First-principles data

montebrasite (LiAl(PO4)(OH)), temp. 600 K / DFT-r2SCAN / frequency ω at which the normalized cumulative κ_L of 100 nm grains reaches 50%: 117 cm⁻¹ / frequency ω at which the normalized cumulative κ_L of 100 nm grains reaches 90%: 344 cm⁻¹